an Ru self-adatom on Ru(10-10) was studied in RPBE (remark: the same calculation in r2SCAN+rVV10 missed its lab check on barriers; functionals disagree on its spin; the slab's magnetism may be an artefact), where its adatom migration barrier for hopping in the most favorable direction equals 0.503 eV and its surface migration energy by the hopping mechanism, second easiest direction equals 1.073 eV. Within ωB97M-V/SMD//B3LYP-D4 with no outer waters, [Ni(P2O7)(H2O)4]²⁻(aq) (octahedral, triplet, ligand bound by 2 phosphoryl O; ligand, in any protonation state: pyrophosphate) is found to have an intrinsic atomic orbital (IAO) charge of the Ni atom of 1.38 e, a net charge on the P2O7 ligand from IAO population analysis of -3.49 e, an IAO charge per coordinated H2O (avg.) of 0.03 e, an IAO charge on the most positive H of 0.431 e and a spin density condensed to the nickel atom of 1.77. Within HSE06-D3(BJ) on r2SCAN+rVV10 geometries, one S atom on free-standing monolayer h-BN with a divacancy (remark: barely checked against measurements) is found to have an adsorption energy at the most favorable site (isolated-atom reference, positive if exothermic) of 6.88 eV and an energy relative to an adatom on the pristine sheet (at its deepest site) of -6.11 eV. gaseous SbH2(SiMe3) (name: dihydrido(trimethylsilyl)antimony) was studied in binary-encounter-Bethe (BEB) theory on Hartree-Fock orbitals with an ωB97M-V threshold (remark: not checked against measurements), where its total electron-impact ionization cross section at 10 eV equals 0.488 Å², its total electron-impact ionization cross section at 12 eV equals 1.35 Å², its total electron-impact ionization cross section at 15 eV equals 3.43 Å², its total electron-impact ionization cross section at 20 eV equals 7.70 Å², its total electron-impact ionization cross section at 30 eV equals 13.3 Å² and its total electron-impact ionization cross section at 50 eV equals 17.2 Å². Within ωB97M-V//ωB97X-D3(BJ), the gas-phase dissociative electron attachment e⁻ + SiMeCl2 → SiCl2⁻ + CH3 (remark: not checked against measurements) is found to have a 0 K thermochemical threshold energy of 0.83 eV. Within HSE06 on r2SCAN geometries, a Ga atom (neighbours O at 1.89, 1.97, 1.97 and 2.06 Å; H at 1.64 Å; nearest metal Ga at 3.02 Å; 1.64 Å from the defect) at interstitial H (charge -1; as H on metal; nearest metals Ga at 1.6 Å, Zn at 1.8 Å, Ga at 3.0 Å, Ga at 3.3 Å and Zn at 3.4 Å) in amorphous In-Ga-Zn oxide (In:Ga:Zn = 1:3:2) (remark: such values missed their lab check; a learned potential made the glass; usually not the lowest form at this charge; the sign means little, as η is near 1) is found to have a ⁷¹Ga quadrupolar coupling constant C_Q of -15.5 MHz and an EFG asymmetry parameter η of 0.92. the gas-phase dissociative electron attachment e⁻ + InH3 → InH2 + H⁻ was studied in ωB97M-V//ωB97X-D3(BJ) (remark: not checked against measurements), where its 0 K thermochemical threshold energy equals 2.30 eV. the conversion of surface-bound WOCl4 and SiH3 into surface-bound WOCl3 and SiH3Cl on W(110) was studied in rev-vdW-DF2 (remark: this method puts whole depositions too far uphill), where its ΔE_rxn (species adsorbed separately) equals -0.41 eV. Within hybrid DFT (HSE06), the Hf_{B} defect in zinc-blende boron nitride (remark: spin-orbit coupling matters here, and is left out; less sure for a partly filled d or f shell; the host's gap may be too narrow; this method missed its lab check) is found to have a (+/0) defect level above the top of the valence band of 5.11 eV and a (+/0) defect level below the bottom of the conduction band of 0.68 eV. Within RPBE on rescaled r2SCAN geometries, a freestanding (112) thin film (t = 0.43 nm) of tantalum phosphide in I41md (asymmetric slab of 4 atomic layers, Ta-terminated top surface, T = 300 K, transport along [11-1]) (remark: not checked against measurements; very sensitive to the Fermi level) is found to have a conductance per unit width in the ballistic limit (Fermi energy shifted by -0.2 eV) of 3.31 G₀/nm, a conductance per unit width in the ballistic limit (Fermi energy shifted by -0.1 eV) of 1.31 G₀/nm, a conductance per unit width in the ballistic limit (Fermi energy shifted by +0.1 eV) of 1.35 G₀/nm and a conductance per unit width in the ballistic limit (Fermi energy shifted by +0.2 eV) of 2.53 G₀/nm. the surface reaction SiCl2(a) → SiCl(a) + Cl(a) on the Si termination of TiSi(210) (unit cell axes b < c < a) was studied in r2SCAN+rVV10//rev-vdW-DF2 (remark: the same calculation in rev-vdW-DF2 missed its lab check), where its barrier height from the adsorbed reactant to the transition state equals 0.24 eV and its transition-state energy referenced to the vapour-phase reactant equals -2.39 eV. the aluminum-containing Σ = 5 (001) twist boundary in face-centred cubic Ir (sitting substitutionally on Ir positions, solute excess counted as 1.35 solute atoms per nm²) was studied in DFT (r2SCAN), where its minimum Al-Ir internuclear distance equals 2.47 Å, its q_Bader(Al solute) equals 2.25 e and its dilation normal to the GB plane relative to the clean GB equals -0.02 Å. Within LAK with a full core hole on r2SCAN geometries, an O atom (neighbours Zn at 1.87 Å (which has 4 O), Zn at 2.00 Å (4 O), In at 2.23 Å (5 O), In at 2.40 Å (6 O)) in amorphous In-Zn-O with In:Zn = 1:1 (pristine structure from quench run 1, 1 eV line broadening, absolute energy scale set by the measured peak of ZnO) (remark: such values missed their lab check; a learned potential made the glass) is found to have an O K-edge NEXAFS peak position (5th of 5) of 544.0 eV. the gas-phase dissociative ionization e⁻ + TeCl(NEtMe) → Te(NEtMe)⁺ + Cl + 2 e⁻ was studied in CCSD(T)//ωB97X-D3(BJ) (remark: not checked against measurements; a ground state's spin is unsure), where its 0 K thermochemical threshold energy equals 9.99 eV. Within DFT (PBEsol), O-deficient, Sr-doped monoclinic HfO2 (P21/c), 3.12% of cation sites holding Sr and 1.56% of O sites empty for charge neutrality (polar-phase (001) in-plane lattice, ε∥ = 0%, this phase in its lowest-energy epitaxial orientation, single quasirandom Hf31SrO63 supercell) (remark: not checked against measurements) is found to have an energy difference from the polar Pca2_1 film, E − E_film(Pca2_1) of -40.9 meV per formula unit. A Ga atom (bonded to 4 O at 1.83 to 1.88 Å) in amorphous In-Ga-Zn-O (In:Ga:Zn = 2:1:3) (pristine, quenched model 1) was studied in LAK on r2SCAN geometries (remark: such values missed their lab check; a learned potential made the glass), where its ⁷¹Ga quadrupolar coupling constant C_Q equals -19.8 MHz. the gas-phase dissociation SiH2(thf) → SiH(thf) + H (thf: tetrahydrofuran) was studied in CCSD(T)//ωB97X-D3(BJ) (remark: not checked against measurements), where its BDE at 0 K equals 3.31 eV. Within HSE06 on r2SCAN geometries, a Ga atom (bonded to 4 O; 2.80 Å from the defect) at interstitial H (charge -1; as H on metal; nearest metals In at 2.1 Å, In at 2.1 Å, Zn at 2.7 Å, Ga at 2.7 Å and In at 2.7 Å) in InGaZnO4 in the amorphous state (remark: such values missed their lab check; a learned potential made the glass; usually not the lowest form at this charge) is found to have a ⁷¹Ga quadrupolar coupling constant C_Q of -14.1 MHz. Within DFT (r2SCAN), substitutional S on Sc sites at the Al3Sc(111)/TiN(111) interface (Ti-terminated TiN) (Γ = 1/0.87 atoms/nm², 1:4 interface supercell, twisted by 0°, TiN lattice strained -3.4% and -3.4%) (remark: this method missed its lab check; an idealized interface, with no sites tried inside the TiN; the conductor would break within itself first) is found to have a Rice-Wang ΔW_sep per solute, solute retained on the cleaved TiN surface (< 0 embrittling) of -1.50 eV and a change in work of separation per unit area, solute on the TiN fracture surface of -0.28 J/m2. a two-layer H-MoTe2 slab with parallel orientation and AbA-BcB stacking order (at 0.5 GPa vertical pressure, sites listed from the bottom up, capitals for anions) was studied in optB86b-vdW (remark: not checked against measurements), where its vacuum-aligned VBM (upper-side vacuum) equals -4.998 eV and its E_CBM − E_vac (top side) equals -4.029 eV. Within HSE06 on r2SCAN+rVV10 geometries, B1-phase Al0.75Sc0.25N with B occupying 12.5% of cation sites (unstressed, disorder represented by a single Al30Sc12B6N48 quasirandom cell) (remark: the same calculation in r2SCAN+rVV10 missed its lab check) is found to have a total energy relative to the wurtzite structure of 161.5 meV per formula unit. Within DFT (r2SCAN), the hexagonal stacking band of 4 layers on (111) in silicon carbide in F-43m (both faces combined, in a supercell with a 55 Å repeat) (remark: not checked against measurements; not converged with the faults' spacing) is found to have a theoretical bandgap narrowing of 0.143 eV, a valence band maximum relative to that of the perfect crystal of 0.140 eV and a CBM shift relative to the perfect crystal of -0.003 eV. La at Zr's lattice site in an m-ZrO2(010) stack between TiN(001) electrodes, excess O 5.5 nm⁻² (2.8 Å from the electrode's outer plane at interface 1, at a site bonded to 7 O, 9.2×10¹³ per cm²) was studied in hybrid DFT (HSE06) (remark: one site in one model; includes a wider rearrangement of the stack; a hybrid's energy for a metal is a doubtful reference; not checked against measurements), where its formation energy at the electrode Fermi level, referenced to dhcp La and hcp Zr equals 0.50 eV. amorphous indium gallium zinc oxide (In:Ga:Zn = 2:2:1 in atomic ratio) with interstitial hydrogen (mean of the values at the individual sites) was studied in HISS + transition-state theory with r2SCAN prefactors (remark: a learned potential made the glass; not checked against measurements), where its log₁₀ Γ (Γ in s⁻¹), minimum-barrier O-to-O proton hop, charge +1, T = 100 °C equals 4.3, its log₁₀ Γ (Γ in s⁻¹), minimum-barrier O-to-O proton hop, charge +1, T = 250 °C equals 6.6 and its log₁₀ Γ (Γ in s⁻¹), minimum-barrier O-to-O proton hop, charge +1, T = 400 °C equals 8.1.